When SiClCH3 adsorbed on Si-terminated CoSi2(111) is calculated with rev-vdW-DF2, the shortest bond from adsorbate Si to surface Co is 2.25 Å, the shortest bond from adsorbate Si to surface Si is 2.39 Å, the C-H bond length within the adsorbate is 1.10 Å, the C-Si bond length within the adsorbate is 1.88 Å and the Si-Cl bond length within the adsorbate is 2.10 Å.
We ran transition-state theory on r²SCAN+rVV10 on Mo(CO)6 adsorbed on a full inhibitor layer of 1,2,4-triazole (bound by triazole + OH* → C2H2N3* + H2O; 2.7 per nm²), less one molecule per cell, on a-Al<sub>2</sub>O<sub>3</sub> (7.2 OH/nm²) (1.11 nm² cell) (remark: not checked against measurements; one patch of a glass that a learned potential made; the slab has a lower form; with estimated vibrations) and found that its Arrhenius activation energy of molecular desorption (250 °C) is 0.54 eV, its log10 of the prefactor of molecular desorption in s⁻¹ (250 °C) is 16.4, its log10 of the rate constant of molecular desorption in s⁻¹ (150 °C) is 9.9, its log10 of the rate constant of molecular desorption in s⁻¹ (250 °C) is 11.2 and its log10 of the rate constant of molecular desorption in s⁻¹ (350 °C) is 12.0.
When the reaction O-H* + HfCp2Me2 → O-Hf(C5H5)Me2* + CpH (HfCp2Me2 = bis(cyclopentadienyl)dimethylhafnium) on a-TiO<sub>2</sub> (4.1 OH/nm²) (1.46 nm² cell) is calculated with r²SCAN+rVV10 (remark: one patch of a glass that a learned potential made), the length of the new Hf-O bond in the product is 1.95 Å.
We ran DD-RSH-CAM on P on Zr's site in ZrO2 in Pca21 (remark: this method missed its lab check) and found that its highest stable charge is 1 e and its lowest stable charge is -1 e.
When substitutional arsenic on the silicon site in alpha-quartz SiO<sub>2</sub> in P3<sub>2</sub>21 (charge 0, spin 1/2, about C2 symmetry, nucleus: Si with 4 O at 1.61 to 1.63 Å, 3.13 Å from the atom with the most spin, mean of 2 alike) is calculated with DD-PBE0 on HSE06 geometries (remark: this charge is never the stable one), the net spin on the atom (in its Voronoi cell) is 0.001 electrons.
We ran r²SCAN+rVV10 on the reaction Ru(tmm)(CO)3 → Ru(tmm)(CO)2* + CO* (Ru(tmm)(CO)3 = tricarbonyl(trimethylenemethane)ruthenium) at a full inhibitor layer of 1,2,4-triazole (bound by triazole → C2H3N3*; 3.8 per nm²), less one molecule per cell, on bare Ru(0001) (1.57 nm² cell) (remark: the inhibitors move aside, over an unknown barrier) and found that its reacting Ru-C distance at the transition state (shorter of two) is 1.88 Å, its reacting Ru-C distance at the transition state (longer of two) is 2.56 Å and its reacting Ru-Ru distance at the transition state is 2.78 Å.
When the reaction NH2* + H2S → SH* + NH3 (surface group's replacement) on β-Si3N4(10-10) with 4.5 NH2 and 4.5 NH per nm² (1.32 nm² cell) is calculated with ωB97M-V//r²SCAN+rVV10 with a CCSD(T) cluster correction (remark: not checked against measurements), the adsorption energy before reaction (negative if bound) is -0.38 eV, the reaction energy (from the separated reactants to the separated products) is 0.27 eV, the reaction energy (from the separated reactants to the adsorbed products, before desorption) is -0.09 eV and the desorption energy of the gaseous product is 0.37 eV.
We ran HISS on the F_O defect in melt-quenched amorphous InGaZnO<sub>4</sub> (quench rate: 270 K/ps) (at an O site originally bonded to Ga at 1.82 Å, In at 2.14 Å, In at 2.32 Å, Fermi level at the conduction band minimum, against ½F2 and ½O2) (remark: a learned potential made the glass; not checked against measurements; one site in one model) and found that its formation energy (charge +1) is -0.48 eV and its formation energy (charge -1) is 0.40 eV.
When the gas-phase formation of GaH(CH<sub>3</sub>)<sub>2</sub> and CH<sub>3</sub>SiH<sub>2</sub>SiH<sub>3</sub> from Ga(CH<sub>3</sub>)<sub>3</sub> and Si<sub>2</sub>H<sub>6</sub> via ligand exchange is calculated with ωB97X-D3(BJ), the activation entropy at 298 K and 1 bar (from separated reactants, singlet path) is -174.0 J/(mol K) and the zero-point contribution to the activation enthalpy (from separated reactants, singlet path) is 11.2 kJ/mol.
When a parallel bilayer of CdI2-type ZnCl2 on H-MoTe2 in AbA CaB stacking (sites lettered from the bottom, anions in capitals, strained to a common lattice) is calculated with LDA (remark: not checked against measurements), the valence band maximum relative to the vacuum above is -4.977 eV and the conduction band minimum relative to the vacuum above is -3.729 eV.
We ran LAK + Boltzmann transport with a constant relaxation time on Ca2Ni12As7 in P-6 (r2SCAN structure) (remark: the same calculation in r2SCAN missed its lab check on Hall coefficients for a constant mean free path; the mean Hall coefficient's sign depends on the scattering that is assumed; so anisotropic that a polycrystal's value can lie far from the mean) and found that its ordinary weak-field Hall coefficient at 295 K (negative if electron-like) (field along a) is 2.00 ×10⁻¹⁰ m³/C, its ordinary weak-field Hall coefficient at 295 K (negative if electron-like) (field along c) is -4.07 ×10⁻¹⁰ m³/C and its ordinary weak-field Hall coefficient at 295 K (negative if electron-like) (averaged over directions) is -0.020 ×10⁻¹⁰ m³/C.
We ran detailed balance with unit sticking on RPBE//rev-vdW-DF2 on CH3CCH adsorbed on Al/Ni-terminated NiAl(110) (remark: the same calculation in rev-vdW-DF2 missed its lab check on binding energies) and found that its log10 of the desorption rate constant in s⁻¹ (200 °C) is 5.8, its log10 of the desorption rate constant in s⁻¹ (300 °C) is 7.8 and its log10 of the desorption rate constant in s⁻¹ (400 °C) is 9.2.
We ran optB88-vdW//r²SCAN+rVV10 on the reaction C6H11O* + H* → C6H12O at a full inhibitor layer of 3-hexyne (bound by hexyne + H* → C6H11*; 2.7 per nm²) on amorphous MoO<sub>3</sub> with an OH density of 4.1 nm⁻², as a model of native Mo oxide (1.46 nm² cell) (remark: r2SCAN+rVV10 missed its lab check on layers' densities and losses; one patch of a glass that a learned potential made; the reference surface relaxed to a lower form) and found that its activation barrier is 1.27 eV, its reaction energy (to the adsorbed products) is 0.81 eV, its reaction energy (to the separated products) is 2.89 eV and its desorption energy of the gaseous product is 2.08 eV.
When an N atom (bonded to 2 C and Zr; accepting an H bond from O) of intact adsorbed Zr(NMe2)4 on a-HfO<sub>2</sub> (6.7 OH/nm²) (coverage 0.84 per nm²) is calculated with r²SCAN ΔSCF on r²SCAN+rVV10 geometries (remark: its lab check passed, but had no case like this; one small patch, and a learned potential made the glass; at best metastable, as a reacted form is lower; a bond of the surface opens), the core-level N 1s binding energy (from the vacuum level of the adsorbate-free surface, calibrated to one measured line) is 402.60 eV.
When S site substituted by O<sub>2</sub> in free-standing 2D 1T-HfS<sub>2</sub> is calculated with HSE06 (remark: the defect holds the carrier little better than the perfect sheet does; the carrier is lower when delocalised; the same atoms are lower as another defect; one charge is never the lowest in HSE06 (negative U); such values missed their lab check), the transition level above valence band (+1/0) is -0.24 eV, the transition level below conduction band (+1/0) is 2.42 eV and the transition level relative to the vacuum level (+1/0) is -7.29 eV.
We ran ωB97M-V/SMD//B3LYP-D4 on the first transition state in the aqueous cleavage of the Hf-O bond of Hf(OH)3-OSi(OH)3 (a cluster model of a silicate of Hf) by HF (3 further explicit waters, etchant at 1 mol/L, a path on which the metal first binds the new group; at this point: Hf-F forms) and found that its Hf-O Wiberg bond order (bond to the leaving group) is 0.77, its intrinsic atomic orbital charge on the central Hf is 1.83 e, its intrinsic atomic orbital charge on the leaving O is -0.97 e and its Hf-F Wiberg bond order (forming bond) is 0.07.
We ran a collision-limit estimate on ωB97M(2)//PBE0-D3(BJ) on the gas-phase reaction V(NHMe)4 → V(NHMe)3 + NHMe (remark: not checked against measurements) and found that its log10 of an upper bound on the high-pressure rate constant in s⁻¹ (200 °C) is -15.8, its log10 of an upper bound on the high-pressure rate constant in s⁻¹ (300 °C) is -9.5 and its log10 of an upper bound on the high-pressure rate constant in s⁻¹ (400 °C) is -5.1.
We ran rev-vdW-DF2 on the reaction Mo(acac)2* + O* → Mo(CH3C(O)CHC(CH2)O)(acac)* + OH* on Mo(321) (acac: acetylacetonate) (remark: this method missed its lab check) and found that its activation barrier from the separately adsorbed reactants is 1.01 eV.
We ran CCSD(T)//ωB97X-D3(BJ) on the gas-phase electron–TiOI collision process yielding the TiI⁺ fragment ion, a neutral O atom and 2 free electrons (remark: not checked against measurements; some of this molecule's thresholds have a large triples correction) and found that its thermochemical threshold energy at 0 K is 14.09 eV.
When wurtzite Al0.67Sc0.33N with La on 8.33% of the cation sites ((0001) film at -2% biaxial strain, one quasi-random Al28Sc16La4N48 cell, single domain) is calculated with r²SCAN (remark: the same calculation in r2SCAN+rVV10 missed its lab check), the piezoelectric constant d33,f of a clamped film (along its normal) is 7.63 pm/V.
When a shorted capacitor of tetragonal (P4mm) PbTiO3 (001) between SrO-ended SrRuO3(001) electrodes (17 cation planes thick, ending in TiO2, cubic perovskite SrRuO3 strained to fit the film, abrupt single-domain model, with Zr in place of all the outermost cations at its top interface) is calculated with PBEsol on r²SCAN+rVV10 geometries (remark: not checked against measurements), the energy difference between the polarities (polarized up minus down) is 0.41 J/m².
We ran r²SCAN with HSE06 band edges on substitutional barium on the carbon site in 4H-SiC (on the 2b site with 4 Si neighbours at a mean 1.88 Å) (remark: an unsure finite-size correction; the host's gap may be too narrow) and found that its transition level above valence band (+3/+2) is 1.06 eV and its transition level below conduction band (+3/+2) is 2.08 eV.
When a surface Cu atom (bonded to 9 Cu, and to Br and Zr of the adsorbate; 0.1 Å above the adsorbate-free surface's top heavy atom; one of 2 alike) beside intact adsorbed ZrBr4 on bare Cu(111) surface (coverage 1.14 per nm²) is calculated with RPBE ΔSCF on r²SCAN+rVV10 geometries (remark: its lab check passed, but had no case like this), the core-level Cu 2p3/2 binding energy (from the Fermi level, calibrated to one measured line) is 932.64 eV and the core-level Cu 2p3/2 binding-energy shift (relative to the substrate's own line) is -0.17 eV.
When SiCl<sub>3</sub>I(ads) → SiCl<sub>3</sub>(ads) + I(ads) on Si-terminated tetragonal WSi<sub>2</sub>(112) is calculated with optB88-vdW//rev-vdW-DF2 (remark: the same calculation in rev-vdW-DF2 missed its lab check), the activation barrier from the adsorbed reactant is 0.32 eV and the energy of the transition state relative to the gas-phase reactant is -0.31 eV.
When the reaction aniline → NHPh* + H* (by N-H scission, with further changes of bonds) on clean C54-TiSi<sub>2</sub>(001) surface (1.57 nm² cell, gas at 10 Pa) is calculated with transition-state theory on r²SCAN+rVV10 (remark: this method missed its lab check on sticking probabilities; includes a rearrangement of the surface; other bonds change too; the slab has a lower form), the Arrhenius activation energy of the reaction from the adsorbed state (250 °C) is 0.86 eV, the log10 of the prefactor of the reaction from the adsorbed state in s⁻¹ (250 °C) is 12.6 and the log10 of the rate constant of the reaction from the adsorbed state in s⁻¹ (250 °C) is 4.3.
We ran r²SCAN on an O atom (bonded to 3 In; 3.52 Å from the defect) at an O vacancy (charge +2; the missing O was bonded to 3 In; nearest metals In at 2.1 Å, In at 2.1 Å, In at 2.3 Å, In at 3.5 Å and In at 3.6 Å) in am-In<sub>2</sub>O<sub>3</sub> (remark: such values missed their lab check; a learned potential made the glass; includes a lasting rearrangement of the glass) and found that its quadrupole coupling C_Q of ¹⁷O is 4.62 MHz and its field-gradient asymmetry η is 0.25.
We ran HSE06 on an O vacancy occupied by a single H atom in amorphous In-Ga-Zn-O (In:Ga:Zn = 1:3:2) (mean over sites) (remark: a learned potential made the glass; not checked against measurements; the RPA puts such levels lower in energy; some of its traps are shallow in r2SCAN, and may ionise in a larger cell) and found that its transition level below conduction band (+1/-1) is -0.34 eV and its transition level below conduction band (+1/-1, after any downhill hop at each charge) is -0.48 eV.
We ran scalar-relativistic PBE0 on an isolated pair of neutral V and Ru atoms (lowest electronic state found, classical scattering by the repulsive part of the potential, by centre-of-mass energy) (remark: not checked against measurements) and found that its momentum-transfer cross section (at 100 eV) is 3.54 Å², its momentum-transfer cross section (at 300 eV) is 2.33 Å², its momentum-transfer cross section (at 1000 eV) is 1.34 Å² and its momentum-transfer cross section (at 3000 eV) is 0.696 Å².
When the step NH<sub>2</sub>* + O* → NH* + OH* on NiSi<sub>2</sub>(111) with Si termination is calculated with rev-vdW-DF2, the N-H distance in the transition state (breaking bond) is 1.29 Å, the H-O distance in the transition state (forming bond) is 1.24 Å, the magnitude of the transition state's imaginary frequency (rigid slab) is 1113 cm-1, the net Bader charge on the adsorbate in the transition state is -2.00 e and the zero-point correction to the forward barrier is -0.08 eV.
We ran ωB97M-V//ωB97X-D3(BJ) on an intermediate of the gas-phase ligand exchange Pt(CH3)3Cp + AlH3 → PtH(CH3)3 + AlH2Cp (singlet, with both the old and the new bonds) (remark: not checked against measurements) and found that its enthalpy at 298 K relative to the separated reactants is -120.8 kJ/mol.
We ran HSE06 on interstitial H in amorphous In-Ga oxide (In:Ga = 2:1) (remark: a learned potential made the glass; not checked against measurements; leaves out levels buried in the valence band; some of its traps are shallow in r2SCAN, and may ionise in a larger cell) and found that its standard deviation over sites of the filled Kohn-Sham defect level (charge -1, as a hydroxyl beside two trapped electrons) is 0.40 eV.
When the gas-phase reaction TiCp2Cl2 + HF → TiCp2FCl + HCl is calculated with r²SCAN-D4//PBE0-D3(BJ) (remark: not checked against measurements), the reaction enthalpy at 298 K is -19.7 kJ/mol.